Simulation summary

DFT-r2SCAN predicts that orthorhombic Cs2LiAsO4 (space group No. 36) (remark: signs depend on the cell's orientation) has an electro-optical coefficient r33 of 2.47 pm/V, an electro-optical coefficient r13 of -2.41 pm/V, an electro-optical coefficient r51 of -2.28 pm/V, an electro-optical coefficient r42 of 0.58 pm/V and an electro-optical coefficient r23 of 0.32 pm/V.